{"compound": "α-cristobalite SiO2(101) surface with 4.9 single silanol groups per nm²", "system": "band of the Si-O stretch of O bonded to Si and Zr (one mode per cell) at the reacting site after the step Zr-O-H* + Hf(NMe2)4 → Zr-O-Hf(NMe2)3* + HNMe2 (earlier: ZrCl4 binds at O-H and loses Cl as HCl, then H2O replaces the grafted group's Cl with OH, releasing HCl (three times)), cell covering 1.6 square nanometres", "method": "r2SCAN+rVV10", "remark": "such values missed their lab check in r2SCAN+rVV10; the product may have lower forms", "harmonic vibrational wavenumber ν̃ [cm-1]": 1034, "harmonic frequency with H replaced by D [cm-1]": 1027}
{"compound": "HfO2(001) (monoclinic, fluorinated, bridging F: 7.6 nm⁻²)", "system": "N atom (bonded to 2 C and Hf, and to Hf of the surface; one of 2 alike) of intact adsorbed HfCp(NMe2)3, surface concentration Γ = 0.95 nm⁻²", "method": "r2SCAN on r2SCAN+rVV10 geometries", "remark": "one of several forms of this termination; the surface is metastable, as it has a lower form", "Bader charge on N in the ground state [e]": -1.29, "N Bader charge (core-hole state, incl. hole charge) [e]": -1.20, "increase in the adsorbate's Bader electron population with the core hole (an overestimate of the charge transfer)": 0.23, "initial-state N 1s CLS range over like atoms (max − min) [eV]": 0.16}